Within MACE-MPA-0 (machine-learned potential), InNa3O2 [Pmmm, no. 47] is found to have a cell volume per atom of 17.8 A^3/atom.